DFT results

- Cl-terminated Si₀.₅Ge₀.₅(100)-(2×1) (one Cl per dimer atom), Si atom (in H8NSi3; bonded to 3 H and N; one of 2 alike) of reacted trisilylamine (split into ClH8NSi3 (with Cl from the slab, with no bond to the surface) and H (on Ge)), coverage 0.82 × 10¹⁴ cm⁻²: PBEsol ΔSCF on r²SCAN+rVV10 geometries (remark: not checked against measurements; one random arrangement of the alloy; other products may be lower) Si 2p3/2 XPS chemical shift vs. the Si atom bonded to 3 H and N in the free SiH₃(NSi₂H₆) molecule -0.91 eV